DFT results

Compound & Symmetry & System & expt. & Theory & Result \\
\hline
hcp Ag & P63/mmc & +3% biaxial strain in the (0001) plane & - & GFN1-xTB (tight binding) & wavenumber of the lowest-lying optical phonon at the Brillouin zone centre (negative if imaginary) 78.06 cm^-1 \\
ordered Si$_{0.5}$Ge$_{0.5}$ & P3m1 & uniaxially strained by -0.75% along [0001] & - & Tersoff (force field) & wavenumber of the lowest-lying optical phonon at the Brillouin zone centre (negative if imaginary) 55.31 cm^-1 \\
ZnCdMg$_4$O$_6$ & P2/m & - & - & DFT (PBEsol) & wavenumber of the lowest-lying optical phonon at the Brillouin zone centre (negative if imaginary) 109.0 cm^-1; direction-averaged optical dielectric constant 3.935; zero-frequency electronic refractive index (directional average) 1.984 \\
BiRbO$_2$ & C2/c & - & - & PET-OMAD-S (machine-learned potential) & wavenumber of the lowest-lying optical phonon at the Brillouin zone centre (negative if imaginary) 60.16 cm^-1 \\
BN & Fmm2 & at 4 GPa & - & rev-vdW-DF2 & wavenumber of the lowest-lying optical phonon at the Brillouin zone centre (negative if imaginary) 726.6 cm^-1 \\
Al$_3$Co & Pm$\bar{3}$m & +3% strain along [111], no Poisson relaxation & - & DFT (PBE) & wavenumber of the lowest-lying optical phonon at the Brillouin zone centre (negative if imaginary) 105.0 cm^-1 \\
2H-SiC & P6$_3$mc & - & electronic permittivity = 6.84 (2H, along c) & DFT (PBEsol) & wavenumber of the lowest-lying optical phonon at the Brillouin zone centre (negative if imaginary) 253.3 cm^-1; direction-averaged optical dielectric constant 7.157 \\
SnCO$_4$ & C2 & - & - & SevenNet-0 (machine-learned potential) & wavenumber of the lowest-lying optical phonon at the Brillouin zone centre (negative if imaginary) 21.67 cm^-1 \\
GaTe & - & freestanding sheet & - & PBE+D4 & wavenumber of the lowest-lying optical phonon at the Brillouin zone centre (negative if imaginary) 41.51 cm^-1 \\
cubic SnMg$_2$ & - & - & - & DFT (PBE) & wavenumber of the lowest-lying optical phonon at the Brillouin zone centre (negative if imaginary) 184.6 cm^-1 \\
ordered AlAs$_{0.75}$Sb$_{0.25}$ & R3m & - & - & DFT-LDA & wavenumber of the lowest-lying optical phonon at the Brillouin zone centre (negative if imaginary) 49.20 cm^-1 \\
Ga$_2$NP & P$\bar{4}$m2 & - & - & RPBE & wavenumber of the lowest-lying optical phonon at the Brillouin zone centre (negative if imaginary) 121.5 cm^-1 \\
Ni$_6$PtCoSi$_8$ & Pm & - & - & PET-OMat-S (machine-learned potential) & wavenumber of the lowest-lying optical phonon at the Brillouin zone centre (negative if imaginary) 84.13 cm^-1 \\
HfGe$_2$SiO$_8$ & Pmmm & - & - & r2SCAN meta-GGA & wavenumber of the lowest-lying optical phonon at the Brillouin zone centre (negative if imaginary) 85.66 cm^-1 \\
GaIn$_7$Te$_4$Se$_4$ & Pm & - & - & MACE-MPA-0+D3(BJ) (machine-learned potential) & wavenumber of the lowest-lying optical phonon at the Brillouin zone centre (negative if imaginary) 15.21 cm^-1 \\
Ga2AlPAs2 & I-4m2 & - & - & DFT (PBEsol) & wavenumber of the lowest-lying optical phonon at the Brillouin zone centre (negative if imaginary) 77.84 cm^-1 \\